| formula | symmetry | system | theory | remark | average electron effective mass [m_e] | lab value |
|---|---|---|---|---|---|---|
| Cd3ZnTe4 | P3m1 | - | DFT (LDA) | - | 0.06 | - |
| cubic AlLaO3 | - | +1% uniaxial strain along [110] | DFT-PBEsol | - | 0.52 | - |
| orthorhombic InGaAl2Sb4 | Pmm2 | at 1 GPa | r²SCAN+D4 | - | 0.14 | - |
| tetragonal AlIn2GaAs4 | P-42m | - | rSCAN | - | 0.05 | - |
| spinel MnGa2O4 | - | -1.5% uniaxial strain along [110] | DFT-PBEsol | - | 0.27 | - |
| rhombohedral ScInGa2O6 | R3 | at 6 GPa | DFT-PBEsol | - | 0.30 | - |
| Al3TaO7 | Cmmm | - | DFT-PBE | - | 0.34 | - |
| ottemannite Sn2S3 | - | +3% biaxial strain in the (010) plane | rVV10 | - | 0.82 | - |
| InGaAlP3 | P63mc | - | DFT (LDA) | - | 0.12 | - |
| InB2AlP4 | Amm2 | -1% uniaxial strain along [001] | AM05 | - | 0.56 | - |
| spinel Ge3N4 | - | - | DFT-PBE | - | 0.18 | - |
| Ge2SSe | P21/m | +3.6% biaxial strain in the (001) plane | PW91 | - | 0.28 | - |
| monoclinic LaLuCu2O4 | C2/m | - | DFT-PBE | - | 0.72 | - |
| tetragonal ZrOS | P-4m2 | - | DFT-PBE | doubtful: it relaxed to a cell whose proportions differ from the given one's by over 8% | 1.32 | - |
| monoclinic MgCdZn2O4 | Pm | +2% uniaxial strain along [001] | PBE+D3 | - | 0.17 | - |
| tetragonal KHF2 | I4/mcm | +0.75% uniaxial strain along [100] | DFT (LDA) | - | 0.55 | - |
| BaSrZr2O6 | Pmm2 | +1.5% biaxial strain in the (001) plane, other dimensions held | DFT-PBE | - | 0.59 | - |
| rhombohedral NiO | R-3m | -1.2% uniaxial strain along [0001] | revPBE | doubtful: the k-points may have missed a band edge, or a crossing of bands | 1.00 | - |
| orthorhombic SrAl2ZrO6 | Imm2 | - | DFT-PBEsol | - | 1.21 | - |
| TlNaH2O2 | Pm | - | mBJ | - | 0.75 | - |
| tetragonal InYAl2N4 | P-42m | +1% biaxial strain in the (110) plane | DFT-PBEsol | - | 0.21 | - |
| CdInAlSe4 | - | two-dimensional crystal, on the lattice of CdInAlS4 | PBE+D3(BJ) | - | 0.16 | - |
| tetragonal SrSnN2 | P4/nmm | at 20 GPa | revTPSS | - | 0.38 | - |
| calcite CaCO3 | R-3c | - | DFT-PBEsol | - | 1.79 | - |
| orthorhombic Al5P2As3 | Imm2 | - | r²SCAN+D3(BJ) | doubtful | 0.33 | - |
| orthorhombic Mg2Cd2Se3Te | Pmm2 | - | GLLB-SC | - | 0.17 | - |
| hexagonal Hf2N2S | P63/mmc | -4.5% biaxial strain in the (0001) plane | DFT-PBEsol | - | 0.38 | - |
| pyrochlore Y2Zr2O7 | - | -2.4% biaxial strain in the (001) plane | DFT-r2SCAN | - | 0.75 | - |
| monoclinic GaAl3N4 | Pm | +2% biaxial strain in the (010) plane, other dimensions held | DFT (LDA) | - | 0.27 | - |
| Zn7S4Se3 | R3m | - | DFT-PBEsol | - | 0.13 | - |
| rhombohedral InGaSSe | R3m | +3% uniaxial strain along [11-20] | r²SCAN+rVV10 | - | 0.14 | - |
| pseudocubic CdIn2Se4 | - | +1% biaxial strain in the (001) plane | mBJ | - | 0.21 | unstrained CdIn2Se4 (α, P-42m): electron mass = 0.15 m_e (300 K, thermoelectric power) |